{"formula": "HfN (hafnium(III) nitride)", "sg": "Fm-3m, No. 225", "case": "randomly distributed Ti_Hf substitutional defects, Hf-site fraction 24%, overall site fraction 12.0/100, no phonons, direction-averaged", "xc": "PBEsol + Kubo-Greenwood", "remark": "not checked against measurements; the extrapolation to zero broadening is over 20% unsure", "electrical resistivity in the T → 0 limit [μΩ cm]": 8.9, "concentration-normalised residual resistivity of the defects [μΩ cm per % of sites]": 0.74}
{"formula": "2H-aluminium nitride", "case": "pair made of nitrogen-site oxygen and a missing aluminum atom, charge -1, spin 1/2, about C1 symmetry, nucleus: N with 3 Al at 1.80 Å, 3.45 Å from the atom with the most spin", "xc": "r2SCAN on HSE06 geometries", "remark": "in a test radical the isotropic part was over 25% off the all-electron value", "a_iso(¹⁴N) [MHz]": 6.85, "nitrogen-14 anisotropic hyperfine parameter (A∥ − a)/2 [MHz]": 4.13}
{"formula": "Li/Ti co-substituted wurtzite AlN with cation-site fractions of 4.17% Li and 8.33% Ti", "case": "cell and ions relaxed to zero stress, single Al42Ti4Li2N48 SQS cell", "xc": "r2SCAN meta-GGA", "c-axis longitudinal acoustic velocity with piezoelectric stiffening [km s⁻¹]": 10.36}
{"formula": "InGaZnO4 (indium gallium zinc oxide)", "sg": "P2/m, No. 10", "case": "pair made of oxygen-site fluorine and a fluorine interstitial defect, Ga and Zn ordered in rows, charge +1, spin 1/2, on the O site with 2 Ga and 2 Zn at a mean 1.99 Å, about C1 symmetry, nucleus: F with 1 Ga at 1.83 Å, part of the defect, 4.05 Å from the atom with the most spin", "xc": "PBEsol on HSE06 geometries", "remark": "in a test radical the isotropic part was over 25% off the all-electron value", "Fermi contact hyperfine constant for ¹⁹F [MHz]": -1.72, "b(¹⁹F) in A∥ = a + 2b [MHz]": 2.30}
{"formula": "OH/H-terminated Si(100)-(2×1), one OH and one H per dimer, with the OH groups all on one side of the row", "case": "etch step (*Si)2(*SiH)Si(OH) + HF(g) + H2O(g) → (*Si)2(*SiH)SiF + H2O(g) + H2O(g) (HF replacing OH, with H2O as the proton's relay), 1.18 nm² slab cell", "xc": "rev-vdW-DF2//r2SCAN+rVV10", "remark": "r2SCAN+rVV10 missed its lab check on barriers; a higher saddle may lie on the way", "intrinsic barrier from the adsorbed state [eV]": 0.73, "transition-state energy vs. reactants at infinite separation [eV]": -0.68, "E_TS − E_products(ads) [eV]": 0.37, "overall energy barrier, desorption included (largest energy rise from any state to any later state) [eV]": 1.09}
{"formula": "a-GaZnO (Ga:Zn = 1:1)", "case": "H atom (neighbours Ga at 1.62 Å (which has 3 O), Zn at 1.93 Å (3 O); nearest O at 2.77 and 2.92 Å) at an O vacancy holding one H (charge 0; as H on metal; the missing O was bonded to 2 Ga and 1 Zn; nearest metals Zn at 1.8 Å, Ga at 1.9 Å, Ga at 2.1 Å, Zn at 3.4 Å and Ga at 3.5 Å)", "xc": "r2SCAN meta-GGA", "remark": "not checked against measurements; a learned potential made the glass; this form is never the stable one in HSE06", "isotropic ¹H HFCC [MHz]": 69.4, "¹H hyperfine coupling tensor principal component (smallest in magnitude) [MHz]": 61.6, "¹H HFCC (intermediate-magnitude principal component) [MHz]": 63.7, "largest-magnitude principal value of the ¹H hyperfine tensor [MHz]": 82.9}
{"formula": "SiBr2CH3* → CH3* + SiBr2* on the Si-terminated C49-TiSi2(021) surface (a < c < b)", "xc": "optB88-vdW//rev-vdW-DF2", "remark": "the same calculation in rev-vdW-DF2 missed its lab check; a lower path, on which other bonds change too, may exist", "barrier height from the adsorbed reactant to the transition state [eV]": 1.70}
{"formula": "amorphous SrTiO3 network", "case": "reaction Ti-O + H2O → Ti-OH + H-O of one molecule with one Ti-O bond, one typical scissile bond of 1.78 Å, first coordination shell of the attacked Ti: 4 O, of the leaving O: 1 Ti, 3 Sr at 99°, 108° and 133° from the bond", "xc": "transition-state theory on r2SCAN+rVV10", "remark": "not checked against measurements; a learned potential made the glass; other bonds change too; includes the molecule's move from another atom, where it may react more easily; the attacked bond doesn't fully break; no tunnelling or back reaction", "common logarithm of the preexponential factor A in s⁻¹ (T = 25 °C, zero-point contribution included)": 13.8, "common logarithm of the preexponential factor A in s⁻¹ (T = 400 °C, zero-point contribution included)": 13.4, "common logarithm of the preexponential factor A in s⁻¹ (T = 900 °C, zero-point contribution included)": 13.3}
{"formula": "removal of one neutral oxygen atom from gaseous POF3⁻ to leave PF3⁻", "xc": "ωB97M-V//ωB97X-D3(BJ)", "remark": "not checked against measurements", "energy of dissociation at 0 K [eV]": 5.94}
{"formula": "Hf0.5Zr0.5O2 (polar orthorhombic Pca2₁) doped with Al on 6.25% of the cation sublattice and charge-balanced by vacancies on 1.56% of O sites", "case": "film constrained in plane to the (111) net of the polar phase, biaxially strained by +1%, own lowest-energy orientation, alloy modeled by one Hf15Zr15Al2O63 SQS", "xc": "r2SCAN meta-GGA", "remark": "not checked against measurements", "smallest pseudocubic lattice constant [angstrom]": 5.043, "median of the three pseudocubic lattice parameters [angstrom]": 5.073, "longest pseudocubic lattice constant [angstrom]": 5.290}
{"formula": "gas-phase reaction e + PbBr → Br⁺ + Pb + 2e", "xc": "ωB97M-V//ωB97X-D3(BJ)", "remark": "not checked against measurements; an atom's spin-orbit lowering may be too small", "thermochemical threshold at 0 K [eV]": 14.47}
{"formula": "lone hafnium atom on a free-standing one-layer 1H-WS2 membrane with one vacant S column (two S atoms missing)", "xc": "HSE06+rVV10 on r2SCAN+rVV10 geometries", "remark": "not checked against measurements", "E_b for penetration through the sheet, from the landing site [eV]": 5.29}
{"formula": "gas-phase protolysis NiCp2 + HCl → NiCpCl + CpH", "xc": "transition-state theory with Eckart tunneling on r2SCAN-D4//ωB97X-D3(BJ)", "remark": "the same calculation in ωB97M-V missed its lab check on rates; part of the path wasn't followed, so the barrier may be higher", "log10 of the high-pressure-limit rate constant (cm³ molecule⁻¹ s⁻¹) at 100 °C": -17.3, "log10 of the high-pressure-limit rate constant (cm³ molecule⁻¹ s⁻¹) at 200 °C": -16.2, "log10 of the high-pressure-limit rate constant (cm³ molecule⁻¹ s⁻¹) at 300 °C": -15.5, "log10 of the high-pressure-limit rate constant (cm³ molecule⁻¹ s⁻¹) at 400 °C": -14.9}
{"formula": "H transfer from adsorbed H2O to adsorbed acac, giving Hacac* + OH*, on Ir(211)", "case": "Hacac: acetylacetone (enol), acac: acetylacetonate", "xc": "harmonic transition-state theory on rev-vdW-DF2", "remark": "this method missed its lab check on barriers", "log10 k_fwd (s⁻¹ per site, unit coverages) at 200 °C": 9.7, "log10 k_fwd (s⁻¹ per site, unit coverages) at 300 °C": 10.0, "log10 k_fwd (s⁻¹ per site, unit coverages) at 400 °C": 10.3, "log10 of the reverse rate constant in s⁻¹ at 300 °C, per site at unit coverages": 10.7}
{"formula": "magnesium substituted for silicon at the (110) twin boundary in MnP-structured NiSi", "case": "1.47 at/nm² of solute", "xc": "PBEsol + Landauer transport", "remark": "the same calculation in r2SCAN missed its lab check on pure metals' clean boundaries; may not be converged", "solute-induced increase in specific grain boundary resistance [fΩ m²]": 0.090, "RA [fΩ m²]": 1.24, "1 − T̄ (T̄ = mean electron transmission probability) [%]": 43.3, "specific Landauer conductance (per unit area) [×10¹⁵ S/m²]": 0.3499}
{"formula": "Al(CH3CH(CH2)CH3)3 adsorbed on Al/Sc-terminated Al3Sc(111)", "xc": "RPBE//rev-vdW-DF2", "remark": "the same calculation in rev-vdW-DF2 missed its lab check", "E_ads (negative if bound) [eV]": 0.37, "E_f [reference phases: Al(s), CH4(g), H2(g)] [eV]": 10.02}
{"formula": "gas-phase reaction SiH3F → SiH2F + H", "xc": "r2SCAN-D4//PBE0-D3(BJ)", "remark": "not checked against measurements", "heat of reaction, ΔH, at 298 K [kJ mol⁻¹]": 374.3}
{"formula": "a single W adatom on one layer of pseudomorphic Nb on Ta(110)", "xc": "transition-state theory on PBEsol with r2SCAN+rVV10's prefactor", "remark": "not checked against measurements; the added element's arrangement is assumed", "surface-diffusion hop rate per path, lowest-barrier direction, 25 °C [s⁻¹]": 210, "surface-diffusion hop rate per path, lowest-barrier direction, 100 °C [s⁻¹]": 20000, "surface-diffusion hop rate per path, lowest-barrier direction, 250 °C [s⁻¹]": 3.7e+06, "surface-diffusion hop rate per path, lowest-barrier direction, 400 °C [s⁻¹]": 6.6e+07}
{"formula": "the Al-terminated θ-CuAl2(110) / about 10 Å of melt-quenched TiN / Al-terminated θ-CuAl2(110) junction", "case": "the lowest in energy of 3 small samples, listed from the bottom up, close-packed rows parallel", "xc": "PBEsol + Landauer transport", "remark": "the same calculation in r2SCAN missed its lab check on sharp joins of pure metals; a learned potential made the glass; may not be converged", "RA [fΩ m²]": 4.69, "1 − T̄ (T̄ = mean electron transmission probability) [%]": 81.0, "specific Landauer conductance (per unit area) [×10¹⁵ S/m²]": 0.1730}
{"formula": "initially clean wurtzite ZnO(10-10) surface after adsorption of 0.7 HBr molecules per nm²", "case": "1.34 nm² slab cell", "xc": "HSE06//r2SCAN+rVV10", "change in vacuum level on surface modification, aligned to the potential in the slab interior [eV]": 0.14}
{"formula": "polar orthorhombic (Pca21) Hf0.5Zr0.5O2 with Ge on 3.12% of the cation sites and uncompensated vacancies on 1.56% of the O sites", "case": "stress-free, one quasi-random Zr16Hf15GeO63 cell", "xc": "HSE06 hybrid DFT", "remark": "not checked against measurements", "a-axis length [angstrom]": 5.265, "unit-cell edge b [angstrom]": 5.041, "lattice parameter c [angstrom]": 5.086}
{"formula": "Mo(NH3)Cl4* rearrangement to Mo(HCl)(NH2)Cl3* over Mo/N-terminated β-Mo2N(001)", "xc": "harmonic transition-state theory on RPBE//rev-vdW-DF2", "log10 of the rate constant of the forward reaction in s⁻¹ at 200 °C": -1.3, "log10 of the rate constant of the forward reaction in s⁻¹ at 300 °C": 1.1, "log10 of the rate constant of the forward reaction in s⁻¹ at 400 °C": 2.7, "log₁₀ of the backward rate constant k_b (s⁻¹) at 300 °C": 10.1}
{"formula": "bilayer of a-ZrO2 on top of a-Al2O3", "case": "interstitial H (charge +1; 1.6 Å into the amorphous Al2O3 from the interface; nearest its centre are H at 0.0 Å, O at 1.0 Å and O at 1.8 Å) in a stack", "xc": "PBEsol on HSE06 geometries", "remark": "atoms' shifts narrowly missed their lab check; one small model of the interface", "initial-state Al 2p BE with the defect minus that without it, for one atom 3.4 Å from the defect center [eV]": 0.31, "initial-state O 1s BE with the defect minus that without it, for one atom 3.4 Å from the defect center [eV]": 0.27, "initial-state O 1s BE with the defect minus that without it, for one atom 3.5 Å from the defect center [eV]": 0.48}
{"formula": "a-Si3N4 with 4.3 NH2/nm² and 4.3 NH/nm²", "case": "reaction RuO4 → RuO4* (in which the surface's Si-N bond parts) at a full inhibitor layer of benzotriazole (bound by benzotriazole + NH2* → C6H4N3* + NH3; 3.4 per nm²), less one molecule per cell,, 1.16 nm² slab cell, gas phase at 10 Pa", "xc": "transition-state theory on HSE06-D3(BJ)//r2SCAN+rVV10", "remark": "not checked against measurements; from a constrained structure, not a true saddle; its edge-sharing tetrahedra may be unusually reactive; one patch of a glass that a learned potential made; the final products' energy is unknown; the slab has a lower form; with estimated vibrations", "log10 of the net rate per site in s⁻¹ at 150 °C, for this reaction in the absence of competing ones": -39.3, "log10 of the net rate per site in s⁻¹ at 250 °C, for this reaction in the absence of competing ones": -31.6, "log10 of the net rate per site in s⁻¹ at 350 °C, for this reaction in the absence of competing ones": -26.4}